Gd3In5 (Cmcm) by DFT-r2SCAN => magnetic moment 0.00 Bohr magnetons per atom
Cr4AlSiC2 (P-6m2) by DFT-r2SCAN => magnetic moment 0.00 Bohr magnetons per atom
FeON (I4/mmm) by DFT-r2SCAN => magnetic moment 0.00 Bohr magnetons per atom
Rb3U2NpO9 (P-3m1) by r²SCAN+U => magnetic moment 0.00 Bohr magnetons per atom
Fe3TeO8 (P2) by r²SCAN+U => magnetic moment 0.33 Bohr magnetons per atom
B2 TaRu (Pm-3m) by DFT-r2SCAN => magnetic moment 0.27 Bohr magnetons per atom
ZnNi2AsO6 (P1) by r²SCAN+U => magnetic moment 0.00 Bohr magnetons per atom
YScGe (I4/mmm) by DFT-r2SCAN => magnetic moment 0.29 Bohr magnetons per atom
Ni6GeS2 (I4mm) by DFT-r2SCAN => magnetic moment 0.02 Bohr magnetons per atom
Sr3Fe2PtO9 (P-3m1) by r²SCAN+U => magnetic moment 0.65 Bohr magnetons per atom
TiVSe3 (R-3) by DFT-r2SCAN => magnetic moment 0.00 Bohr magnetons per atom
RbAmPS4 (P21/m) by r²SCAN+rVV10 => magnetic moment 1.00 Bohr magnetons per atom